Compound & Symmetry & System & Method & Remark & Result \\
\hline
the gas-phase reaction RhCl3 + NH3 → RhCl2(NH2) + HCl & - & - & ωB97M(2)//PBE0-D3(BJ) & not checked against measurements; a ground state's spin is unsure & heat of reaction at 298 K (ΔH, negative if exothermic) -0.8 kJ mol⁻¹ \\
GaInO4Zn & P2/m & Sn–vacancy complex (Sn_Ga–V_Zn), Ga and Zn ordered in rows, charge -1, atom: O with 1 Ga at 1.85 Å, 1 Zn at 1.95 Å and 1 Sn at 2.04 Å, 2.0 Å from the defect & PBEsol ΔSCF on r2SCAN geometries & such values missed their lab check & ΔEB(O 1s) relative to the same site in the perfect lattice -0.39 eV; O 1s core-level shift with respect to the site-averaged pristine bulk value -0.29 eV \\
amorphous In-Ga-O with In:Ga = 1:5 & - & Ga atom (bonded to 4 O; 3.18 Å from the defect) at interstitial H (charge -1; as H on metal; nearest metals Ga at 1.6 Å, In at 2.5 Å, Ga at 3.0 Å, Ga at 3.2 Å and Ga at 3.5 Å) & LAK on r2SCAN geometries & such values missed their lab check; a learned potential made the glass; usually not the lowest form at this charge & ⁷¹Ga quadrupolar coupling constant C_Q 11.9 MHz \\
pristine MgO(100) surface & - & ligand transfer O* + SOCl2 → O-SOCl* + Cl*, which hands Cl to a top Mg atom (originally bonded to 5 O), 1.41 nm² supercell & r2SCAN+rVV10 & - & change in zero-point energy on adsorption, before reaction 0.04 eV \\
HCl on Co/Si-terminated CoSi(100) with 8.5 preadsorbed Cl atoms/nm² & - & supercell area of 1.17 nm² & r2SCAN+rVV10//rev-vdW-DF2 & the same calculation in rev-vdW-DF2 missed its lab check on clean surfaces; the surface itself rearranges; the slab's lower magnetic state isn't used; it binds differently on the clean surface & weakening of adsorption relative to the clean surface (positive if weaker) 0.34 eV \\
BHF + H channel of gas-phase BH2F dissociation & - & - & r2SCAN-D4//ωB97X-D3(BJ) & not checked against measurements & D_0 4.23 eV \\
a-Al2O3/a-SiO2 stack & - & Si atom (bonded to 4 O at 1.55 to 1.76 Å; 2.3 Å from the defect's centre; 0.2 Å into the amorphous Al2O3 from the interface) at an O vacancy with added H (charge +3; 1.9 Å into the amorphous Al2O3 from the interface) in a stack & HSE06 ΔSCF & atoms' shifts narrowly missed their lab check; one small model of the interface; includes a wider rearrangement of the stack; atoms move off their sites; the passivant doesn't stay bonded at the defect; the frozen core made Si's shifts 12% too large in test molecules; includes this model's interface dipole & Si 2p binding energy shift relative to the average inside the defect-free amorphous SiO2 1.53 eV \\
an isolated pair of neutral Rb and Zr atoms & - & lowest electronic state found, relative to the separate atoms & scalar-relativistic PBE0 & not checked against measurements & interaction energy at a separation of 0.3 Å 9293.8 eV; interaction energy at a separation of 0.35 Å 6195.7 eV; interaction energy at a separation of 0.4 Å 4333.5 eV; interaction energy at a separation of 0.45 Å 3169.4 eV; interaction energy at a separation of 0.5 Å 2283.2 eV; interaction energy at a separation of 0.6 Å 1234.6 eV \\
4H-CSi & - & W substituting for Si, Si_k site, net magnetic moment 0 μB when the charge is +2 and 1 μB when it is +1 & DD-r2SCAN & such values missed their lab check & vertical optical emission energy, conduction band to defect, charge +2 before capture 2.03 eV; Franck-Condon photoionization energy for electron release from charge +1 2.71 eV; vertical PL energy, valence band hole captured by the defect at q = +1 0.79 eV; vertical valence-band-to-defect transition energy, initial charge +2 1.47 eV \\
Mo(321) with adsorbed MoOI2 & - & - & RPBE//rev-vdW-DF2 & the same calculation in rev-vdW-DF2 missed its lab check on binding energies; a bond is so stretched that an adsorbate may be little more than its pieces; some starts fell apart, so it may be short-lived & Gibbs free energy change on adsorption (harmonic) at 200 °C and 10 Pa -3.98 eV; Gibbs free energy change on adsorption (harmonic) at 300 °C and 10 Pa -3.67 eV; Gibbs free energy change on adsorption (harmonic) at 400 °C and 10 Pa -3.38 eV \\
Ge–Sn pair (neutral atoms, isolated) & - & lowest potential curve found, separated-atom asymptote set to zero & scalar-relativistic r2SCAN & not checked against measurements & interaction energy at a separation of 1.3 Å 43.02 eV; interaction energy at a separation of 1.4 Å 27.31 eV; interaction energy at a separation of 1.5 Å 17.08 eV; interaction energy at a separation of 1.6 Å 10.33 eV; interaction energy at a separation of 1.8 Å 2.872 eV; interaction energy at a separation of 2 Å -0.503 eV \\
pristine W(110) & - & reaction [C2H5O]* + Hf(OtBu)4 → OtBu* + [C2H5O]Hf(OtBu)3 (Hf(OtBu)4 = tetrakis(tert-butoxo)hafnium) at a full inhibitor layer of ethanol (bound by EtOH → C2H5O* + ½ H2; 6.7 per nm²), 1.48 nm² supercell, gas pressure 10 Pa & transition-state theory on optB88-vdW//r2SCAN+rVV10 & not checked against measurements; from a constrained structure, not a true saddle; with estimated vibrations & base-10 logarithm of the unimolecular rate constant from the adsorbed state in s⁻¹ at 250 °C -39.6 \\
amorphous SiO2 with a surface OH density of 4.1 nm⁻² & - & band of the torsion of OH bonded to Si (mixed with the bend of OH bonded to Hf and Si; one mode per cell) at the reacting site before the step O-H* + (O)2HfCl2* → (O)3HfCl* + HCl (earlier: HfCl4 binds at O-H and loses Cl as HCl, then the grafted group loses Cl as HCl to another O-H), 1.5 nm² surface cell & PBEsol & not checked against measurements; one small patch, and a learned potential made the glass & IR intensity per cell from the dynamic dipole normal to the surface 0.0 km/mol \\
β-N4Si3 & - & C–vacancy complex (C_Si–V_N), defect charge +1, at the N position coordinated by 3 silicon atoms at 1.73 Å & r²SCAN & the vacancy's electrons may be shared out unevenly & Bader charge of one N atom 1.8 Å from the defect center -1.85 e; average Bader charge of 2 N atoms 1.9 Å from the defect center -1.81 e; Bader charge of one Si atom 2.4 Å from the defect center 2.29 e; Bader charge of one Si atom 2.5 Å from the defect center 2.29 e; Bader charge of one N atom 2.8 Å from the defect center -2.28 e; average Bader charge of 2 Si atoms 2.9 Å from the defect center 3.07 e \\
gas-phase reaction Si(CH2Ph)F3 → SiF3 + CH2Ph & - & - & a collision-limit estimate on ωB97M-V//PBE0-D3(BJ) & not checked against measurements & maximum possible log10 k∞ at 200 °C, k∞ in s⁻¹ -21.8; maximum possible log10 k∞ at 300 °C, k∞ in s⁻¹ -14.6; maximum possible log10 k∞ at 400 °C, k∞ in s⁻¹ -9.5 \\
gas-phase abstraction Ir(acac)(cod) + OH → Ir(CH3C(O)CHC(CH2)O)(cod) + H2O & - & acac: acetylacetonate, cod: 1,5-cyclooctadiene & ωB97X-D3(BJ) & - & S(products) − S(reactants) at 298 K and 1 bar 7.3 J/(mol K); ΔZPVE from reactants to products -1.4 kJ mol⁻¹ \\